Crystal; Space group; System; Method; Remark; E_b of interstitial Cl to the vacancy (no ZPE, E_b > 0 for attraction) [eV]; Cl–vacancy binding energy (relative to interstitial Cl, positive for attraction, with r2SCAN ZPE correction) [eV]
hafnium monocarbide; Fm-3m; Cl trapped at a vacancy of C, Cl at a site neighboring 6 Hf; RPBE on rescaled r2SCAN geometries; not checked against measurements; 4.82; 4.82
titanium disilicide; Cmcm; Cl trapped at a vacancy of Ti, Cl at a site neighboring 8 Si; RPBE on rescaled r2SCAN geometries; not checked against measurements; 2.80; 2.83